Within r2SCAN+rVV10, Sc adatom on free-standing O-doped 1H-MoTe2 monolayer (one upper-face Te replaced by O) (remark: not checked against measurements; a trap on the path costs more to leave; from below, a trap on the path costs more to leave; the highest hop lies on one face, not in the crossing) is found to have a penetration barrier from above, relative to the landing site of 2.13 eV and a through-layer migration barrier for an atom landing on the lower face, relative to its landing site of 0.41 eV.